Al1 Ga1 N2 (11-20) surface (P3m1, #156), 7.9 Å thick layer / DFT (PBE) (remark: doubtful: it includes the strain energy of another functional's geometry) / surface energy: 2.0 J/m2
S1 Se2 Te1 Zn4 (11-20) surface (P3m1, #156), 8.0 Å thick layer / DFT (PBEsol) / surface energy: 0.3 J/m2
Mg1 O2 Zn1 (10-10) surface (R-3m, #166), 3.5 Å thick layer / DFT (PBE) / surface energy: 1.4 J/m2
Co1 Zn1 (10-10) surface (P6_3/mmc, #194), 4.5 Å thick layer / DFT (PBE) / surface energy: 1.2 J/m2
C1 Nb1 (10-10) surface (P6_3/mmc, #194), 5.4 Å thick layer / MACE-MPA-0 (machine-learned potential) / surface energy: 2.3 J/m2; vs expt.: C1 Nb1 (Fm-3m): mean surface energy 2.35 J/m²
Au1 Pd1 (110) surface (Pm-3m, #221), 11.4 Å thick layer / DFT (PBE) / surface energy: 1.1 J/m2
PdInSn (P3m1), (11-20) surface, 6.8 Å film / DFT (r2SCAN) (remark: doubtful: it includes the strain energy of another functional's geometry) / surface energy: 0.7 J/m2
3R-LaCuO2 (10-10) surface, 6.7 Å thick layer / WC (remark: doubtful: it includes the strain energy of another functional's geometry) / surface energy: 1.4 J/m2
Ca1 O6 Sr1 Ti2 (100) surface (I-42m, #121), 5.4 Å thick layer / rigid-ion Morse (force field) / surface energy: 1.3 J/m2
α-quartz SiO2 (0001) surface, 9.1 Å thick layer / PW91 (remark: doubtful: it includes the strain energy of another functional's geometry) / surface energy: 2.3 J/m2; vs expt.: SiO2 (quartz, P3121): mean surface energy 0.78 J/m² (powder)
In1 O3 Sc1 (0001) surface (R-3, #148), 18.9 Å thick layer / r2SCAN+rVV10 / surface energy: 1.6 J/m2
C8 Cs1 (10-10) surface (P6/mmm, #191), 4.3 Å thick layer / DFT (PBEsol) / surface energy: 2.1 J/m2